Computed values

compound	symmetry	case	functional	bulk modulus K [GPa]
B6 Li1 Mg1 Nb2	#160	non-spin-polarized	r2SCAN	124
Ac1 O6 Sr1 Ti2	#225	-	r2SCAN+U	188
U2O3Cl4	C2/m	-	r2SCAN+rVV10	54
vacancy-ordered double perovskite rubidium hexachlorotitanate	-	-	r2SCAN+rVV10	19